[r2SCAN+rVV10] CuGe2SiSbTe (P3m1), (0001) surface: surface energy σ = 0.51 J m-2
[r²SCAN] trigonal In₅O₁₈Sc₃Sn₂Zn₂ (P3), (011̄1) surface plane (remark: may be polar): surface energy σ = 1.56 J m-2
[r²SCAN] monoclinic AlN₆Pa₂Ta (P2₁/c), (010) surface plane: surface energy σ = 1.47 J m-2
[r²SCAN] tetragonal Cu₂LaSi₂ (I4/mmm), (103) surface plane: surface energy σ = 1.24 J m-2